Calculations on the reaction O-H* + MoO2Br2 → O-MoO2Br* + HBr at a full inhibitor layer of (dimethylamino)trimethylsilane (bound by SiMe3(NMe2) + H* → SiC3H9* + C2H7N; 2.8 per nm²), less one molecule per cell, on a-SiO$_{2}$ with a surface OH coverage of 4.1 per nm² (1.45 nm² cell, gas at 10 Pa) with transition-state theory on ωB97M-V//r²SCAN+rVV10 (remark: not checked against measurements; one patch of a glass that a learned potential made; the slab has a lower form; with estimated vibrations) yield a log10 of the net rate per site in s⁻¹ at 250 °C, ignoring competing reactions of -3.3, a log10 of the net rate per site in s⁻¹ at 400 °C, ignoring competing reactions of -2.7 and a log10 of the net rate per site in s⁻¹ at 550 °C, ignoring competing reactions of -2.3.